| Compound | Symmetry | System | Method | Remark | Theoretical band gap [eV] | experiment |
|---|---|---|---|---|---|---|
| Nb₅IrRh₄ intermetallic | P4/mmm | - | HSE | - | 0.00 | - |
| CaSn2Ge2O9 | C2 | - | LAK | - | 3.16 | - |
| SnGe₄Si | Cm | - | HSE12s | - | 0.75 | - |
| NaBaHgBi | F-43m | (110) surface, 11.3 Å film | HISS+SOC | - | 0.67 | - |
| lead magnesium tin sulfide (Pb₃Mg₂Sn₃S₈) | Cm | - | LDA | doubtful: so small a gap may close between the k-points | 0.06 | - |
| Fe₂PtAl₃ intermetallic | P4/mmm | - | GGA-PBEsol | - | 0.00 | - |
| α-PbO2-type GeO2 | Pbcn | - | LDA | - | 2.07 | GeO2 (rutile, P42/mnm): optical gap = 5.35 eV (direct-allowed transition) |
| SrCaPtAu | F-43m | (110) surface, 5.1 Å film | GGA-PBEsol | - | 0.00 | - |